DFT results

wurtzite gallium(III) nitride, iron–arsenic complex (Fe_Ga–As_N), charge +2, spin 5/2, about Cs symmetry, nucleus: Ga with 3 N at 1.89 to 1.90 Å and 1 As at 2.42 Å, 4.0 Å from the atom with the most spin, mean of 2 alike / DD-PBE0 on HSE06 geometries (remark: a state with opposed spins is lower; not HSE06's ground state; the isotropic part lacks core polarization) / isotropic ⁶⁹Ga hyperfine coupling a: -14.9 MHz / axial ⁶⁹Ga hyperfine coupling b (A∥ = a + 2b): 3.63 MHz